Computed values

According to PBEsol on HSE06 geometries, Mg on Ga's site in β-Ga2O3 [C2/m] (charge +1, spin 1, on the Ga site with 6 O at a mean 2.00 Å, about C1 symmetry, nucleus: Mg with 6 O at 1.99 to 2.15 Å, part of the defect, 2.15 Å from the atom with the most spin) has a magnesium-25 quadrupole coupling constant eQV_zz/h of 4.12 MHz and a net unpaired spin inside the atomic Voronoi polyhedron of -0.005 electrons.

At the rev-vdW-DF2 level, TiCp adsorbed on Al-terminated γ-TiAl(110) (remark: this method missed its lab check) shows a formation energy with Ti(s), CH4(g) and H2(g) as reference states of 3.79 eV.

At the ωB97M-V with measured sublimation enthalpies level, the reaction Mo((CH3)3CN)2(N(CH3)2)2(g) + 6 HCHO(g) → Mo(s) + 4 C2H2(g) + 4 HCN(g) + 6 CO(g) + 15 H2(g) (remark: this method missed its lab check) shows a ΔH_298K for the reaction of 16.28 eV.

At the ωB97X-D3(BJ) level, the abstraction reaction TiF4 + H → TiF3 + HF in the gas phase shows an entropy change of the reaction at 298 K and 1 bar of 54.0 J/(mol K) and a ZPE contribution to the enthalpy of reaction of 15.2 kJ mol⁻¹.